DFT results

* Ba2TiPbO6 (space group Fm-3m), N substituting for O, 4.17% N: PBEsol lattice parameter a 8.271 Å, average distance from the dopant site to its 2 nearest neighbors 2.071 Å, per-atom volume change ΔV/V0 0.537 %